Computed values

| compound | case | method | remark | stable charge with the Fermi level at the VBM of bixbyite In2O3 [e] | stable charge with the Fermi level at the CBM of bixbyite In2O3 [e] |
|---|---|---|---|---|---|
| an O vacancy with added S near the interface of amorphous Al2O3 on bixbyite In2O3(001) | 0.1 Å into the amorphous Al2O3 from interface 1 | TASK | one site in one model; shallow levels aren't counted | 2 | 0.00 |